Simulation summary

At the harmonic transition-state theory on optB88-vdW//rev-vdW-DF2 level, the reaction Hf(cyclo[C(CH2)CHCHCHCH])(CH3O)(MeCp)(CH3)* → Hf(CH3O)(MeCp)(CH3)* + cyclo[C(CH2)CHCHCHCH]* on Hf/N-terminated HfN(100) (remark: the same calculation in rev-vdW-DF2 missed its lab check on barriers; the saddle has no imaginary mode on a rigid slab) shows a log10 of the backward rate constant in s⁻¹ (300 °C, per site at unit coverages) of 6.5.
According to harmonic transition-state theory on RPBE//rev-vdW-DF2, the reaction cyclo[C(CH2)CCHCHCH]* → cyclo[C(CH)CCHCHCH]* + H* on Si-terminated PtSi(011) (axes b < a < c) precovered with 15.8 Si per nm² (1.58 nm² cell) (remark: the surface itself rearranges; the layer rearranges into a lower form than its reference; an adsorbed state may be short-lived; the layer rearranges into a higher form than its reference, and a lower one may exist; the search may have missed a lower arrangement of the layer) has a log10 of the backward rate constant in s⁻¹ (300 °C, per site at unit coverages) of 3.3.
According to harmonic transition-state theory on r2SCAN+rVV10//rev-vdW-DF2, the reaction MoCp(CO)2(NO)* + O* → Mo(CO)2(NO)* + cyclo[CH(O)CHCHCHCH]* on Mo(111) (remark: the same calculation in rev-vdW-DF2 missed its lab check on barriers; the path's real top is probably higher; only an estimate, as no saddle converged) has a log10 of the backward rate constant in s⁻¹ (300 °C, per site at unit coverages) of 2.3.
At the harmonic transition-state theory on r2SCAN+rVV10//rev-vdW-DF2 level, the elementary step Si3H8* ⟶ SiH3SiH2* + SiH3* on CoSi2(111) (Si termination) precovered with 3.6 CO/nm² (1.12 nm² surface supercell) (remark: the same calculation in rev-vdW-DF2 missed its lab check on clean surfaces' barriers; an adsorbed state may be short-lived) shows a log10 of the backward rate constant in s⁻¹ (300 °C, per site at unit coverages) of -5.7.
According to harmonic transition-state theory on optB88-vdW//rev-vdW-DF2, the cleavage of adsorbed BH2OC(CF3)(CHC(CF3)(O)) into surface-bound hexafluoroacetylacetonate and BH2 on the (100) face of rhodium (hfac: hexafluoroacetylacetonate) (remark: the same calculation in rev-vdW-DF2 missed its lab check on barriers) has a log10 of the backward rate constant in s⁻¹ (300 °C, per site at unit coverages) of 2.8 and a log10 of the reaction probability per collision from the gas (300 °C) of 0.0.
According to harmonic transition-state theory on RPBE//rev-vdW-DF2, the reaction Ir(MeCp)* → Ir(cyclo[C(CH2)CHCHCHCH])* + H* on Ir(211) (remark: an adsorbate's ring lies on the surface, and has nearly left its metal) has a log10 of the backward rate constant in s⁻¹ (300 °C, per site at unit coverages) of 2.4.
According to harmonic transition-state theory on optB88-vdW//rev-vdW-DF2, the reaction Al(CH3CH(CH2)CH3)3Cl* + Cu* → Al(CH3CH(CH2)CH3)2Cl* + Cu(CH3CH(CH2)CH3)* on Al/Cu-terminated θ-CuAl2(101) (remark: the same calculation in rev-vdW-DF2 missed its lab check on barriers; a bond is so stretched that an adsorbate may be little more than its pieces; only an estimate, as no saddle converged) has a log10 of the backward rate constant in s⁻¹ (300 °C, per site at unit coverages) of 3.4.
According to harmonic transition-state theory on optB88-vdW//rev-vdW-DF2, the dissociation of adsorbed HCOOH into adsorbed CHOH and O on C2H5-precovered Ru(0001) (4.9 C2H5 per nm²) (1.02 nm² surface supercell) (remark: the same calculation in rev-vdW-DF2 missed its lab check on clean surfaces' barriers; the layer rearranges into a higher form than its reference, and a lower one may exist; an adsorbed state may be short-lived; the layer has a lower arrangement that the search missed; the barrier may be too high, as the path starts above the reactants' lowest state; the search may have missed a lower arrangement of the layer) has a log10 of the backward rate constant in s⁻¹ (300 °C, per site at unit coverages) of -1.2.
At the harmonic transition-state theory on RPBE//rev-vdW-DF2 level, the surface reaction Mo(HCl)(NH)(ads) → Mo(NH)(ads) + HCl(ads) on Mo/N-terminated β-Mo2N(001) (remark: the program warned about an electronic state) shows a log10 of the backward rate constant in s⁻¹ (300 °C, per site at unit coverages) of 9.3.
At the harmonic transition-state theory on RPBE//rev-vdW-DF2 level, the reaction Ni(tmeda)(C2H5)Cl* → Ni(tmeda)(C2H4)Cl* + H* on Al-terminated NiAl(100) (tmeda: tetramethylethylenediamine) (remark: a bond is so stretched that an adsorbate may be little more than its pieces; the path may rise further; only an estimate, as no saddle converged) shows a log10 of the backward rate constant in s⁻¹ (300 °C, per site at unit coverages) of 5.2.
According to harmonic transition-state theory on rev-vdW-DF2, SiH2I2* → SiHI2* + H* on Co/Si-terminated CoSi(100) with 1.9 EtCp/nm² preadsorbed (1.56 nm² surface supercell) (remark: this method missed its lab check on clean surfaces' barriers) has a log10 of the backward rate constant in s⁻¹ (300 °C, per site at unit coverages) of 10.5 and a log10 of the reaction probability per collision from the gas (300 °C, if the layer doesn't block it) of 0.0.
According to harmonic transition-state theory on rev-vdW-DF2, Si3H8(ads) → SiH3SiHSiH3(ads) + H(ads) on Mo3Si(110) (Si termination, Br precoverage 7.4 nm⁻²) (1.35 nm² surface supercell) (remark: this method missed its lab check on clean surfaces' barriers; the layer rearranges into a higher form than its reference, and a lower one may exist; the saddle has no imaginary mode on a rigid slab) has a log10 of the backward rate constant in s⁻¹ (300 °C, per site at unit coverages) of 9.4.
At the harmonic transition-state theory on r2SCAN+rVV10//rev-vdW-DF2 level, the reaction MoCp2* → Mo(cyclo[CCHCHCHCH])(Cp)* + H* on Mo/Si-terminated tetragonal MoSi2(110) (remark: the same calculation in rev-vdW-DF2 missed its lab check on barriers; an adsorbate's ring lies on the surface, and has nearly left its metal) shows a log10 of the backward rate constant in s⁻¹ (300 °C, per site at unit coverages) of 7.6.
According to harmonic transition-state theory on r2SCAN+rVV10//rev-vdW-DF2, the reaction Zn(C2H5)2Br* → Zn(C2H5)2* + Br* on W(110) (remark: the same calculation in rev-vdW-DF2 missed its lab check on barriers; only an estimate, as no saddle converged; a reactant or product has no intact minimum) has a log10 of the backward rate constant in s⁻¹ (300 °C, per site at unit coverages) of -10.1.
At the harmonic transition-state theory on optB88-vdW//rev-vdW-DF2 level, the reaction Cu(hfac)(cod)* → Cu(CF3C(O)CC(CF3)O)(cod)* + H* on Al/Cu-terminated η2-CuAl(001) (axes b < c < a) (cod: 1,5-cyclooctadiene, hfac: hexafluoroacetylacetonate) (remark: the same calculation in rev-vdW-DF2 missed its lab check on barriers; it probably has a faster way to split) shows a log10 of the backward rate constant in s⁻¹ (300 °C, per site at unit coverages) of -2.3 and a log10 of the reaction probability per collision from the gas (300 °C) of 0.0.
According to harmonic transition-state theory on rev-vdW-DF2, the reaction NiCl2* → NiCl* + Cl* on Si-terminated NiSi2(111) precovered with 6.1 I per nm² (1.15 nm² cell) (remark: this method missed its lab check on clean surfaces' barriers; an adsorbed state may be short-lived; further bonds break past the saddle) has a log10 of the backward rate constant in s⁻¹ (300 °C, per site at unit coverages) of 9.1.
At the harmonic transition-state theory on rev-vdW-DF2 level, the dissociation of adsorbed Si3H8 into adsorbed SiH3SiH2 and SiH3 on the Ni/Si-terminated NiSi(111) surface bearing 2.6 PF3 per nm² (1.16 nm² surface supercell) (remark: this method missed its lab check on clean surfaces' barriers; the layer rearranges into a higher form than its reference, and a lower one may exist; a lower path, on which other bonds change too, may exist) shows a log10 of the backward rate constant in s⁻¹ (300 °C, per site at unit coverages) of -8.1 and a log10 of the reaction probability per collision from the gas (300 °C, if the layer doesn't block it) of -10.7.
At the harmonic transition-state theory on optB88-vdW//rev-vdW-DF2 level, the reaction HfCp2Cl2* → Hf(cyclo[CCHCHCHCH])CpCl2* + H* on Si-terminated HfSi(210) (axes b < c < a) (remark: the same calculation in rev-vdW-DF2 missed its lab check on barriers; an adsorbate's ring lies on the surface, and has nearly left its metal) shows a log10 of the backward rate constant in s⁻¹ (300 °C, per site at unit coverages) of 6.7.
At the harmonic transition-state theory on RPBE//rev-vdW-DF2 level, the surface reaction AlH(CH3)2* → Al(CH3)2* + H* on aluminum-terminated Al3Ti(110) precovered with 3.6 CH3CH(CH3)O/nm² (1.4 nm² surface supercell) (remark: the layer rearranges into a higher form than its reference, and a lower one may exist; an adsorbed state may be short-lived; the barrier may be too low, as DFT didn't follow the whole path) shows a log10 of the backward rate constant in s⁻¹ (300 °C, per site at unit coverages) of 0.7.
At the harmonic transition-state theory on rev-vdW-DF2 level, the dissociation of adsorbed CoH(PF2) into adsorbed Co(PF2) and H on the Al/Co-terminated CoAl(110) surface (remark: this method missed its lab check on barriers; a ligand is bound by another atom than usual) shows a log10 of the backward rate constant in s⁻¹ (300 °C, per site at unit coverages) of 11.5.
At the harmonic transition-state theory on rev-vdW-DF2 level, dissociation of adsorbed Si3H8 into SiH3SiH2SiH2* and H* on the Ru/Si-terminated (110) surface of CsCl-type RuSi at an O precoverage of 12.3 nm⁻² (0.97 nm² surface supercell) (remark: this method missed its lab check on clean surfaces' barriers; the surface itself rearranges; an adsorbed state may be short-lived; the layer rearranges into a lower form than its reference; the layer has a lower arrangement that the search missed; counts from the reactant's rearranged layer; the search may have missed a lower arrangement of the layer; may include a further rebuilding of the surface) shows a log10 of the backward rate constant in s⁻¹ (300 °C, per site at unit coverages) of 7.6.
According to harmonic transition-state theory on r2SCAN+rVV10//rev-vdW-DF2, the reaction NO* → N* + O* on Sc/Si-terminated ScSi(010) (axes c < a < b) (remark: the same calculation in rev-vdW-DF2 missed its lab check on barriers) has a log10 of the backward rate constant in s⁻¹ (300 °C, per site at unit coverages) of -8.6.
At the harmonic transition-state theory on RPBE//rev-vdW-DF2 level, the reaction RuCp2* → Ru(Cp)* + (Cp)* on Al/Ru-terminated RuAl(110) (remark: the path may rise further; only an estimate, as no saddle converged) shows a log10 of the backward rate constant in s⁻¹ (300 °C, per site at unit coverages) of -17.5 and a log10 of the reaction probability per collision from the gas (300 °C) of -25.7.
According to harmonic transition-state theory on rev-vdW-DF2, CNH(ads) → CN(ads) + H(ads) on Si-terminated IrSi(011), axes b < a < c, at an Si precoverage of 15.3 nm⁻² (1.57 nm² surface supercell) (remark: this method missed its lab check on clean surfaces' barriers; the surface itself rearranges; the barrier may be far too high, as the path may not begin at the reactant's lowest pose; the layer is metastable) has a log10 of the backward rate constant in s⁻¹ (300 °C, per site at unit coverages) of -0.2.